Computed values

When H2 oxidative addition at the iridium center of Ir(acac)(CO) yielding IrH2(acac)(CO) in the gas phase (acac: acetylacetonate) is calculated with ωB97X-D3(BJ), the H-H distance (broken bond, in the product) is 1.59 Å, the H-H Mayer bond order (broken bond, in the product) is 0.09, the Ir-H distance (new bond in the product) is 1.55 Å, the Ir-H Mayer bond order (new bond in the product) is 0.89 and the Hirshfeld charge on the Ir in the product is 0.14 e.
When an O atom (of a hydroxyl; neighbours Ga at 2.00 Å (which has 5 O), In at 2.17 Å (6 O); H at 0.987 Å; 0.99 Å from the defect) at interstitial H (charge -1; as a hydroxyl; nearest metals Ga at 2.4 Å, In at 2.5 Å, In at 2.8 Å, In at 3.2 Å and Zn at 3.3 Å) in a-InGaZnO4 cooled at a rate of 3 × 10¹² K/s is calculated with HSE06 on r2SCAN geometries (remark: such values missed their lab check; a learned potential made the glass; it may ionize in a larger cell; metals trap two of the electrons, and in HSE06 such forms are almost never as stable as charge +1; includes a lasting rearrangement of the glass; the sign means little, as η is near 1), the quadrupole coupling C_Q of ¹⁷O is 5.21 MHz and the field-gradient asymmetry η is 0.93.
We ran binary-encounter-Bethe (BEB) theory on Hartree-Fock orbitals with an ωB97M-V threshold on gaseous Te(SiH3) (name: (silyl)tellurium) (remark: not checked against measurements) and found that its electron-impact ionization rate coefficient (Maxwellian electrons, kT = 2 eV) is 6.3e-16 m³/s, its electron-impact ionization rate coefficient (Maxwellian electrons, kT = 3 eV) is 4.1e-15 m³/s, its electron-impact ionization rate coefficient (Maxwellian electrons, kT = 5 eV) is 2.1e-14 m³/s and its electron-impact ionization rate coefficient (Maxwellian electrons, kT = 10 eV) is 9e-14 m³/s.
We ran r2SCAN+rVV10 on the reaction [C5H7O2]* + Hf(OtBu)4 → OtBu* + [C5H7O2]Hf(OtBu)3 (Hf(OtBu)4 = tetrakis(tert-butoxo)hafnium) at a full inhibitor layer of acetylacetone (enol) (bound by Hacac + NH2* → C5H7O2* + NH3; 3.4 per nm²), less one molecule per cell, on a-Si3N4 with an areal density of 4.3 per nm² for NH2 and 4.3 per nm² for NH (in-plane cell area 1.16 nm²) (remark: not checked against measurements; from a constrained structure, not a true saddle; its edge-sharing tetrahedra may be unusually reactive; one patch of a glass that a learned potential made; the slab has a lower form) and found that its transition-state energy (relative to the separated reactants) is 3.54 eV.